Within GGA-PBEsol, Al3TiNiCoRh2 in Amm2 (remark: doubtful: the cell and its end members may not have kept one structure) is found to have an energy of mixing from Rh2CoNiAl4 and Rh2CoNiTi4 in the P4/mmm structure of -25.27 meV/atom.